formula & symmetry & system & method & remark & result \\
\hline
C1 Si5 Sn2 (010) & Cm, monoclinic & film thickness 9.6 Å & GGA-PBEsol & - & electronic density of states near the Fermi level (within about 0.2 eV) 0.249 states/eV per atom \\
Ga2 La1 Mg1 Ni2 & P$\bar{3}$m1, trigonal & neutral magnesium-on-nickel antisite, 24-atom supercell, elemental reference states & SevenNet-0 (machine-learned potential) & - & formation energy E$_f$ 1.0 eV \\
Ag2 Bi3 Na1 S8 Zr1 & C2/m, monoclinic & - & r2SCAN+rVV10 & doubtful: it includes the strain energy of another functional's geometry & formation energy -0.8 eV per atom \\
CaLa2ThN4 & I4/mmm & (100) surface, 7.7 Å film & HSEsol & - & computed minimum direct band gap 2.043 eV \\